DFT results

| Formula | System | Functional | Remark | Initial-state Zn 1s core-level binding energy shift relative to the Zn average in the defect-free film [eV] | Zn 1s binding energy shift without final-state effects, relative to the same atom in the absence of the defect [eV] |
|---|---|---|---|---|---|
| amorphous InGaZnO$_4$ quenched at 270 K/ps | Zn atom (bonded to 4 O; 3.75 Å from the defect) at interstitial H (charge -1; as H on metal; nearest metals In at 1.9 Å, In at 1.9 Å, Zn at 2.9 Å, Ga at 3.1 Å and Zn at 3.7 Å) | DFT-r2SCAN | not checked against measurements; a learned potential made the glass; usually not the lowest form at this charge; without the cell's charged background, about 0.2 eV higher per unit of positive charge; with the core hole its sign may differ | -0.12 | 0.07 |